First-principles data

WVS2Te2 (space group P3m1) by PBE+D3(BJ) -> magnetic moment 0.1 μB/atom
Tl3AsSe2S (space group Cm), -1.6% uniaxial strain along [001] by GGA-PBE (remark: doubtful) -> mean electronic relative permittivity 9.666, long-wavelength refractive index (mean over directions) 3.109
chromium oxide bromide, atomically thin sheet, +1.5% biaxial strain in its plane by PET-OMat-S (machine-learned potential) -> energy relative to the unstrained cell 4.801 meV/atom, mean in-plane stress, positive in tension 2.259 N/m
germanium(II) sulfide, atomically thin sheet, +1% biaxial strain in its plane by GGA-PBEsol -> calculated smallest direct gap 1.478 eV
nickel titanium oxide (Ni2Ti2O7) (space group C2/m) by r²SCAN -> largest spin moment on one atom 1.960 μB
magnesium zirconium tin oxide (Mg2ZrSnO6) (space group P4/mmm) by r²SCAN (remark: doubtful) -> hole mass (harmonic mean over directions) 1.431 m_e
anatase HfO2 (space group I41/amd), +0.5% biaxial strain in the (001) plane by MACE-MPA-0+D3(BJ) (machine-learned potential) -> lowest optical phonon at the zone centre (negative if imaginary) 98.99 cm⁻¹
intermetallic YTaReZn (space group F-43m), on the lattice of ScTaReZn by GGA-PBEsol -> mean distance to the nearest neighbour 2.767 Å, mean distance from the Y site to its 8 nearest neighbours 2.767 Å
hafnium tungsten vanadium oxide (HfW2VO8) (space group P-4m2), on the lattice of HfTi2VO8 by r²SCAN -> magnetic moment 0.2 μB/atom
GaAlNP (space group R3m), at 5 GPa by r²SCAN -> lattice constant a 3.421 Å, lattice constant c 17.26 Å, density 4.035 g/cm³, mean distance to the nearest neighbour 2.041 Å, shortest distance from N to its first shell of neighbours 1.961 Å, longest distance from N to its first shell of neighbours 2.029 Å
hafnium zirconium titanium oxide (Hf2ZrTiO8) (space group Pm), +0.8% uniaxial strain along [010] by PET-MAD-S 1.6 (machine-learned potential) -> energy relative to the unstrained cell 0.446 meV/atom, uniaxial stress, positive in tension 1.603 GPa
In5Sb3Bi2 (space group R3m) by GGA-PBE -> volume 38 Å³/atom
SrAs2O6 (space group P-31m), at 2 GPa by LDA -> change in volume -1.574 %
Cs2LiAsBr6 (space group P4/mmm) by revPBE+D3(BJ) -> calculated band gap 0.0 eV
Si3C2Ge (space group Imm2) by PET-OMat-S (machine-learned potential) -> volume 13 Å³/atom
Sc2ZrAs2Se2 (space group Pmmm), -2% biaxial strain in the (001) plane by PET-OMAD-S (machine-learned potential) -> energy relative to the unstrained cell 13.42 meV/atom, mean in-plane stress, positive in tension -5.173 GPa
Hf2TiSiO8 (space group I-4m2), +2.4% uniaxial strain along [110], other dimensions held by AM05 -> calculated smallest direct gap 3.717 eV
Cd5Se2Te3 (space group Cm) by r2SCAN0 -> calculated smallest direct gap 2.134 eV
ScGe2SbTe5 (space group P3m1) by LDA (remark: doubtful: the gap is so narrow that the bands may be inverted) -> electron effective mass 0.43 m_e
rhenium silicide (Re3Si) (space group Pm-3n) by GGA-PBEsol -> volume 14 Å³/atom
cadmium zinc tungsten oxide (CdZnW2O8) (space group P2), +2.4% uniaxial strain along [100] by GGA-PBE -> electron effective mass 1.62 m_e
sodium copper ruthenium sulfide (NaCu3Ru2S6) (space group C2/m) by GGA-PBE -> density of states within about 0.4 eV of the Fermi level 0.522 states/eV per atom
SrCaZr2O6 (space group P4/mmm) by GGA-PBEsol -> volume 14 Å³/atom
K3TaNb2O9 (space group Cmmm) by MACE-MPA-0 (machine-learned potential) -> volume 13 Å³/atom